B3LYP-D4/C-PCM run on first transition state in the aqueous cleavage of the Ge-Ge bond of Ge(GeH3)2(OH)-GeH3 (a cluster model of germanium) by water (helped by NH3), 3 further explicit waters, etchant at 1 mol/L, associative path; at this point: Ge-O forms and H transfer finished: Ge-Ge bond distance (bond to the leaving group) = 2.442 Å, magnitude of the imaginary vibrational frequency = 188 cm-1, length of the forming Ge–O bond = 2.559 Å, angle between the forming bond and the leaving-group bond = 81 °
B3LYP-D4/C-PCM run on third transition state in the aqueous cleavage of the Ge-Ge bond of GeH(OH)2-GeH3 (a cluster model of germanium) by water (helped by NH3), 3 further explicit waters, etchant at 1 mol/L, associative path; at this point: H transfer finished: Ge-Ge bond distance (bond to the leaving group) = 4.193 Å, magnitude of the imaginary vibrational frequency = 1357 cm-1